Simulation summary

According to DFT-r2SCAN, Cr2SmSi2 [#139] (remark: metallic, and in good metals electrons carry most of the heat) has a Pugh's ductility index (B/G) of 1.39, a longitudinal sound velocity of 5.74 km s⁻¹, a transverse elastic wave velocity v$_t$ of 3.48 km s⁻¹, a mean sound velocity v$_m$ of 3.85 km s⁻¹, a θ$_{Debye}$ of 441 K and a κ$_{ph}$,min of 1.0 W/m-K.
According to DFT-r2SCAN, triclinic MnEr$_2$C$_4$ [P$\bar{1}$, #2] (remark: metallic, and in good metals electrons carry most of the heat) has a Pugh's ductility index (B/G) of 2.05, a longitudinal sound velocity of 5.24 km s⁻¹, a transverse elastic wave velocity v$_t$ of 2.85 km s⁻¹, a mean sound velocity v$_m$ of 3.18 km s⁻¹, a θ$_{Debye}$ of 405 K and a κ$_{ph}$,min of 1.1 W/m-K.